reaction Al(acac)I* → Al(acac)* + I* on Al-terminated θ-CuAl2(001), acac: acetylacetonate by RPBE//rev-vdW-DF2 (remark: this method puts whole depositions too far uphill; the surface itself rearranges) -> reaction energy (each species adsorbed separately) 0.78 eV